First-principles data

Task: estimate the r2SCAN on HSE06 geometries result for the F_{O}–Sc_{Mg} complex in magnesia (space group Fm-3m, #225) (charge +1, spin 1/2, about C2v symmetry, nucleus: Mg with 6 O at 2.10 to 2.13 Å, 2.97 Å from the atom with the most spin, mean of 2 alike).
Answer: quadrupole coupling eQVzz/h of ²⁵Mg 1.15 MHz and net spin on the atom (in its Voronoi cell) 0.009 electrons

Task: estimate the HSE06 result for the Mg_{Zr}–Ta_{Zr} complex in m-zirconium oxide (charge -2, spin 1/2, about C1 symmetry, nucleus: Mg with 6 O at 2.04 to 2.28 Å, part of the defect, 3.17 Å from the atom with the most spin).
Answer: quadrupole coupling eQVzz/h of ²⁵Mg 3.59 MHz, field-gradient asymmetry η 0.28 and net spin on the atom (in its Voronoi cell) 0.001 electrons